Computed values

Q: What does PBE give for the neutral Ga self-interstitial (Ga_i) in 2H-AgGaO2 (pure-element reservoirs, 32-atom supercell)?
A: The formation energy is 2.4 eV.

Q: What does PET-MAD-S 1.6 (machine-learned potential) give for the neutral Ga vacancy (VGa) (4-fold site) in YPtGa3 (I-4m2, no. 119) (pure-element reservoirs, 25-atom supercell)?
A: The formation energy is 0.2 eV.